DFT results

compound & symmetry & system & theory & remark & result \\
\hline
AuBa$_{2}$CuSb$_{2}$ & P$\bar{6}$m2 & Mössbauer signal from 197Au nuclei & r2SCAN+rVV10 & - & quadrupole splitting (QS) at the Au site 5.06 mm/s; EFG V$_{zz}$ (Au) 47.7 ×10²¹ V/m²; EFG asymmetry parameter η at the Au site 0.00 \\
NbNi$_{2}$V & P4/mmm & - & r2SCAN + spin-orbit coupling & - & magneto-crystalline anisotropy energy density K$_{MCA}$ 0.11 MJ/m³; E$_{MCA}$ 0.036 meV per magnetic atom \\
Ge$_{2}$LaLi & Pnma & - & r2SCAN + spin-orbit coupling & The undoped crystal's own electrons and holes change the coefficient by 10 μV/K or more up to 10²¹ per cm³ at 300 K, up to 10²¹ at 600 K and up to 10²¹ at 900 K, and the second set's often at heavier doping and lower temperature too. Those values, of which some even have their sign reversed, hang on the overlap, and on giving electrons and holes the same relaxation time. r2SCAN can close a real gap. HSE06 gives these bands no gap & S (undoped, 900 K) -6 μV K⁻¹ \\
Al$_{3}$Lu gate electrode on a-SiO$_{2}$ & - & - & r²SCAN & a learned potential made the glass & unrelaxed work of adhesion 1.349 J/m² \\
AuBr$_{2}$Rb & R$\bar{3}$m & - & r2SCAN+rVV10 & - & modulus of the gold nuclear quadrupole coupling e²Qq/h 492 MHz; highest NQR transition frequency for Au 246 MHz \\
Hg$_{2}$InLi$_{2}$ & P4/mbm & - & r²SCAN & - & modulus of the mercury nuclear quadrupole coupling e²Qq/h 101 MHz; highest NQR transition frequency for Hg 55.4 MHz \\
PrIr4B4 & P42/n & 193Ir Mössbauer spectrum & r²SCAN & - & quadrupole splitting (QS) at the Ir site -1.99 mm/s; EFG V$_{zz}$ (Ir) -11.8 ×10²¹ V/m²; EFG asymmetry parameter η at the Ir site 0.76 \\
AsBiHg & P3m1 & - & r2SCAN+rVV10 & - & EFG V$_{zz}$ (Hg) -6.55 ×10²¹ V/m²; EFG asymmetry parameter η at the Hg site 0.00; modulus of the mercury nuclear quadrupole coupling e²Qq/h 61.3 MHz; highest NQR transition frequency for Hg 30.6 MHz \\
Sc2Rh4Ir2B & I4/mmm & - & r²SCAN & - & EFG V$_{zz}$ (Ir) -16.0 ×10²¹ V/m²; EFG asymmetry parameter η at the Ir site 0.00; modulus of the iridium nuclear quadrupole coupling e²Qq/h 317 MHz; highest NQR transition frequency for Ir 158 MHz; EFG V$_{zz}$ (B) -0.39 ×10²¹ V/m² \\
BaBi$_{12}$Ir$_{4}$ & Im$\bar{3}$ & Mössbauer signal from 193Ir nuclei & r2SCAN+rVV10 & - & quadrupole splitting (QS) at the Ir site 0.10 mm/s \\
orthorhombic CaO$_{3}$Ti & Pnma & substitutional Nb on the Ti site (Nb$_\text{Ti}$), in the growth that favours it most & r2SCAN with HSE06 band edges & further charges may be stable; By its imaginary polar vibration the perfect crystal would distort at 0 K, and these numbers are for the undistorted form & defect formation energy of the +1 charge state for E$_{F}$ at the valence band edge -3.75 eV; defect formation energy of the 0 charge state for E$_{F}$ at the valence band edge 0.17 eV \\
Ag$_{2}$CdGeSe$_{2}$Te$_{2}$ & C2 & substitutional Mn on the Ge site (Mn$_\text{Ge}$), in the growth that favours it most & r2SCAN+rVV10 with HSE06 band edges & further charges may be stable & defect formation energy of the 0 charge state for E$_{F}$ at the valence band edge 1.37 eV \\
Na4UPu3S8 & R-3m & - & r²SCAN & - & average QTAIM atomic volume of Na 9.6 Å³; average QTAIM atomic volume of U 20.9 Å³; average QTAIM atomic volume of Pu 20.7 Å³; average QTAIM atomic volume of S 32.7 Å³ \\
IrNi$_{2}$Zr$_{5}$ & I4/mcm & - & r²SCAN & - & EFG V$_{zz}$ (Ir) -7.58 ×10²¹ V/m²; EFG asymmetry parameter η at the Ir site 0.00 \\
CuNaS$_{3}$Ti & Pnma & substitutional F on the S site (F$_\text{S}$), site 4c at 0.09 0.25 0.57, in the growth that favours it most & r2SCAN with HSE06 band edges & further charges may be stable & defect formation energy of the 0 charge state for E$_{F}$ at the valence band edge 0.84 eV \\
bilayer with bismuth triiodide on top of indium monoselenide & - & - & r2SCAN+rVV10 with HSE06 band edges & - & conduction band step from the bottom layer to the top layer -0.694 eV \\
Ag$_{5}$BiTe$_{4}$ & Pmmn & - & r2SCAN+rVV10 & - & EFG V$_{zz}$ (Bi) 10.7 ×10²¹ V/m²; EFG asymmetry parameter η at the Bi site 0.98; modulus of the bismuth nuclear quadrupole coupling e²Qq/h 109 MHz; highest NQR transition frequency for Bi 16.7 MHz \\
AlAu$_{2}$CaGa & I$\bar{4}$m2 & - & r²SCAN & - & EFG V$_{zz}$ (Au) -9.01 ×10²¹ V/m²; EFG asymmetry parameter η at the Au site 0.21 \\
Cs$_{2}$FN$_{2}$ & C2/m & - & r2SCAN+rVV10 & - & cell volume per atom 25.2 A^3/atom \\
Ir$_{2}$MgRuY$_{3}$Zn$_{2}$ & Amm2 & - & r²SCAN & - & EFG V$_{zz}$ (Ir) 16.8 ×10²¹ V/m²; EFG asymmetry parameter η at the Ir site 0.50; modulus of the iridium nuclear quadrupole coupling e²Qq/h 332 MHz; highest NQR transition frequency for Ir 173 MHz \\
FMnPSr & P4/nmm & - & r2SCAN + spin-orbit coupling & - & m$_{L}$(Mn) with spins along the c direction 0.007 μ_B; orbital magnetic moment of manganese with spins along the a axis 0.007 μ_B \\
BrZr & R$\bar{3}$m & conduction-band electrons & HSE06 + spin-orbit coupling & - & absolute Seebeck coefficient S(T = 600 K) at doping level N = 1e+19 cm⁻³ 5 μV K⁻¹ \\
Ru2FeGa & P4/mmm & - & r2SCAN + spin-orbit coupling & - & magneto-crystalline anisotropy energy density K$_{MCA}$ -0.63 MJ/m³; E$_{MCA}$ -0.21 meV per magnetic atom \\
Hf$_{3}$O$_{8}$Sr$_{2}$ & C2/m & substitutional Fe on the Hf site (Fe$_\text{Hf}$), site 4h at 0 0.26 0.5, in the growth that favours it most & r2SCAN with HSE06 band edges & - & ΔH$_{f}$ (E$_{F}$ = E$_{VBM}$ + E$_{g}$/2) 0.00 eV \\